Simulation summary

1. CuFePd6 (P4/mmm): PBEsol compression modulus 197 GPa
2. BaGe2 (I4/mmm): PBEsol compression modulus 50 GPa
3. Ag3CoNi12 (P4/mmm): PET-OMat-S (machine-learned potential) compression modulus 174 GPa
4. Pt7Ta (I4/mmm): PET-OMat-S (machine-learned potential) compression modulus 243 GPa
5. SrMnSn3 (Pm-3m): r²SCAN (remark: not the ground state) compression modulus 42 GPa
6. Al2InS8Sr2V (P-42m): PET-OMat-S (machine-learned potential) compression modulus 31 GPa
7. Ca2FNiO3 (P4/nmm): PBEsol compression modulus 130 GPa
8. AlMo2Ni3 (P4/mmm): PBEsol compression modulus 229 GPa
9. NbS8Sn2Ti (P3m1): r²SCAN+D3(BJ) compression modulus 40 GPa
10. Si2Zr (P6422), at the lattice parameters of TaSi2: r²SCAN compression modulus 232 GPa
11. Hf3Ru3GeSi2 (P-62m): PBEsol compression modulus 212 GPa
12. Ag2CoY3 (P4/mmm): MACE-MPA-0 (machine-learned potential) compression modulus 69 GPa
13. LiVPtCd (F-43m): r²SCAN compression modulus 139 GPa
14. BGa4P5 (I-4m2): r²SCAN compression modulus 98 GPa
15. CdZn3Se4 (I-42m): r²SCAN compression modulus 62 GPa
16. MgNa2S4Sn (I-4), at the lattice parameters of MgNa2SnSe4: PET-OMat-S (machine-learned potential) (remark: doubtful: it relaxed to a cell whose proportions differ from the given one's by over 8%) compression modulus 15 GPa
17. MnNi5PdPt (P4/mmm): PET-OMat-S (machine-learned potential) compression modulus 182 GPa
18. Ag2MnO2Se2Sr2 (I4/mmm): PBEsol compression modulus 74 GPa
19. AlB6N7 (R3): PET-OMat-S (machine-learned potential) compression modulus 127 GPa
20. CoNiRh4Zr2 (Cmmm): MACE-MPA-0 (machine-learned potential) compression modulus 188 GPa
21. Ag2AuSn4 (C2/m): PET-OMAD-S (machine-learned potential) compression modulus 70 GPa
22. NbO4Ru (Cmmm): PET-OMat-S (machine-learned potential) compression modulus 216 GPa
23. BaGeHgSr (F-43m), at the lattice parameters of BaSrHgSn: BEEF-vdW compression modulus 19 GPa
24. La4SbP2Te (P2/m): r²SCAN compression modulus 66 GPa